First-principles data

Formula, Case, Theory, Relaxation of the top interlayer spacing (negative if it contracts) [%]
"clean, flat fcc Cu(211) surface", primitive in-plane cell, r2SCAN meta-GGA, -13.1
"Cu-terminated θ-CuAl2(001) with a flat, clean surface", primitive surface cell, r2SCAN meta-GGA, -7.7
"fcc Ir(310) with a flat, clean surface", primitive surface cell, r2SCAN meta-GGA, -11.6